First-principles data

r²SCAN run on Cu3Nd4Sb4As4 (P-42m, #111) finished: volume = 23.2 Å^3/atom
r2SCAN+rVV10 run on Au2PtK3 (Cmcm, #63) finished: volume = 32.4 Å^3/atom
r2SCAN+rVV10 run on AuScO2 (P63/mmc) finished: volume = 13.6 Å^3/atom
r2SCAN+rVV10 run on HgCs6Se4 (P63mc, #186) finished: volume = 41.4 Å^3/atom